According to MS-B86bl, the point defect Se(S) in Hg2ZnSTe2 (I-4m2, #119) (1 in 5) (remark: doubtful: it includes the strain energy of another functional's geometry) has a ΔE_sub of -0.28 eV.